{"compound": "•C≡Si3 center with S added close to the SiO2/4H-SiC{0001} interface", "system": "1.0 Å into the 4H-SiC from interface 2, the C face, (000-1), of 4H-SiC against SiO2", "method": "HSE06 hybrid DFT", "remark": "one site in one model; the site was built around H, so may be tight; a lower structure may be missing; not checked against measurements", "binding energy of S relative to a free S atom (positive if bound), charge state +1 before and after binding [eV]": 2.49, "binding energy of S relative to a free S atom (positive if bound), charge state 0 before and after binding [eV]": 1.74, "binding energy of S relative to a free S atom (positive if bound), charge state -1 before and after binding [eV]": 1.89, "binding energy relative to an isolated S atom (positive if bound) with the Fermi level at the 4H-SiC valence band maximum [eV]": 2.30, "S binding energy relative to the gas-phase atom (positive when bound, EF midway between the VBM and CBM of 4H-SiC) [eV]": 1.74, "S removal energy referenced to the free atom at EF = Ev + Eg of 4H-SiC (positive if bound) [eV]": 1.89}
{"compound": "near-interface Si dangling bond (back bonds to two Si, one O) with S added, HfO2/SiO2 on Si(001)", "system": "0.5 Å into the Si from interface 4, the lower (001) face of Si against SiO2", "method": "HISS", "remark": "one site in one model; the site was built around H, so may be tight; a lower structure may be missing; its depth differs with its charge; not checked against measurements", "binding energy of S relative to a free S atom (positive if bound), charge state -1 before and after binding [eV]": 4.73, "binding energy Eb with respect to a free S atom (EF at Si mid-gap, Eb > 0 if bound) [eV]": 3.98, "energy gained on binding a free sulfur atom when the Fermi level lies at the conduction band minimum of silicon [eV]": 4.68}